Simulation summary

TiSnSe₄ (Imma, No. 74), -0.75% biaxial strain in the (001) plane by DFT (PBEsol) -> lattice constant a 6.961 Å, lattice constant b 7.623 Å, lattice constant c 10.80 Å, density 5.593 g/cm³, mean distance to the nearest neighbour 2.581 Å, shortest distance from Sn to its first shell of neighbours 2.697 Å